First-principles data

amorphous SiO$_{2}$ with 4.1 OH per 100 Å² of surface, reaction O-H* + Mo(NtBu)2(NMe2)2 → O-Mo(NtBu)2(NMe2)* + HNMe2 (Mo(NtBu)2(NMe2)2 = bis(tert-butylimido)bis(dimethylamido)molybdenum) at a full inhibitor layer of bis(dimethylamino)dimethylsilane (bound by SiMe2(NMe2)2 + H* → SiC4H12N* + C2H7N; 2.1 per nm²), less one molecule per cell,, 1.45 nm² slab cell, gas phase at 10 Pa
functional: transition-state theory on optB88-vdW//r2SCAN+rVV10
remark: not checked against measurements; from a constrained structure, not a true saddle; one patch of a glass that a learned potential made; the reference layer relaxed to a lower form; the slab has a lower form; with estimated vibrations
log10 of the site-normalized net reaction rate in s⁻¹ at 150 °C, with competing channels neglected: 1.5
log10 of the site-normalized net reaction rate in s⁻¹ at 250 °C, with competing channels neglected: -0.3
log10 of the site-normalized net reaction rate in s⁻¹ at 350 °C, with competing channels neglected: -1.5